Computed values

Na3Ca2BiO6 (space group Fddd)
functional: DFT-r2SCAN
highest polar LO phonon frequency: 561 cm⁻¹

Ag3SbS3 (space group P21/c)
functional: DFT-r2SCAN
highest polar LO phonon frequency: 346 cm⁻¹

La3BiO7 (space group Cmcm)
functional: DFT-r2SCAN
highest polar LO phonon frequency: 658 cm⁻¹

Sc3AsO7 (space group C2221)
functional: DFT-r2SCAN
highest polar LO phonon frequency: 873 cm⁻¹

Bi4GeTe6S (space group P-3m1)
functional: r2SCAN and r2SCAN+rVV10
highest polar LO phonon frequency: 225 cm⁻¹

InSiS3 (space group P-31m)
functional: r2SCAN and r2SCAN+rVV10
highest polar LO phonon frequency: 549 cm⁻¹

Sr3As4 (space group Fdd2)
functional: r2SCAN and r2SCAN+rVV10
highest polar LO phonon frequency: 239 cm⁻¹

HfOSe (space group P213)
functional: DFT-r2SCAN
highest polar LO phonon frequency: 578 cm⁻¹

ScSbSe3 (space group R3m)
functional: r2SCAN and r2SCAN+rVV10
highest polar LO phonon frequency: 286 cm⁻¹

spiroffite-type Co2Te3O8
functional: r2SCAN+U and PBEsol+U
highest polar LO phonon frequency: 749 cm⁻¹

Sc2SiO5 (space group I4_1/amd)
functional: DFT-r2SCAN
highest polar LO phonon frequency: 1016 cm⁻¹

BaAgBiTe3 (space group P2_1/m)
functional: r2SCAN and r2SCAN+rVV10
highest polar LO phonon frequency: 144 cm⁻¹

CrGeMoO6 (space group P4_2nm)
functional: r2SCAN+U and HSE06
highest polar LO phonon frequency: 807 cm⁻¹

NaGaSi2O6 clinopyroxene
functional: DFT-r2SCAN
highest polar LO phonon frequency: 1168 cm⁻¹

SrZnF4 (space group Cmc2_1)
functional: DFT-r2SCAN
highest polar LO phonon frequency: 506 cm⁻¹

MgZnSeS (space group P3m1)
functional: DFT-r2SCAN
highest polar LO phonon frequency: 396 cm⁻¹

Al2SiSe (space group I-42d)
functional: DFT-r2SCAN
highest polar LO phonon frequency: 496 cm⁻¹

AuRu(PO4)2 (space group P-1)
functional: r2SCAN and HSE06
highest polar LO phonon frequency: 1186 cm⁻¹

RbTiBr3 (space group P-1)
functional: r2SCAN+U+rVV10 and HSE06
highest polar LO phonon frequency: 257 cm⁻¹

TiSnO4 (space group I-4m2)
functional: DFT-r2SCAN
highest polar LO phonon frequency: 824 cm⁻¹

Cs2In2(Te4O10)(TeO3)2 (space group P-1)
functional: DFT-r2SCAN
highest polar LO phonon frequency: 789 cm⁻¹

skutterudite Sn3Ir2Te3
functional: r2SCAN and r2SCAN+rVV10
highest polar LO phonon frequency: 236 cm⁻¹

ZnMnAl4Se8 (space group C2)
functional: r2SCAN and HSE06
highest polar LO phonon frequency: 399 cm⁻¹

Ag3Mn(PO4)2 (space group P-1)
functional: r2SCAN+U and HSE06
highest polar LO phonon frequency: 1184 cm⁻¹

AuAsSe (space group Pca2_1)
functional: r2SCAN and r2SCAN+rVV10
highest polar LO phonon frequency: 261 cm⁻¹

Mn5O8 (space group C2/m)
functional: r2SCAN+U and HSE06
highest polar LO phonon frequency: 731 cm⁻¹

Sb2AsSe2 (space group C2/m)
functional: r2SCAN and r2SCAN+rVV10
highest polar LO phonon frequency: 230 cm⁻¹

Ba3Ti2O7 (space group Fmm2)
functional: DFT-r2SCAN
highest polar LO phonon frequency: 657 cm⁻¹

AgAlSeS (space group I2_12_12_1)
functional: DFT-r2SCAN
highest polar LO phonon frequency: 468 cm⁻¹

C3H11NO7P2Zn (space group P-1)
functional: r2SCAN and r2SCAN+rVV10
highest polar LO phonon frequency: 3252 cm⁻¹

La2B8O15 (space group P2/c)
functional: DFT-r2SCAN
highest polar LO phonon frequency: 1345 cm⁻¹

RbCO2N5 (space group Cc)
functional: DFT-r2SCAN
highest polar LO phonon frequency: 1569 cm⁻¹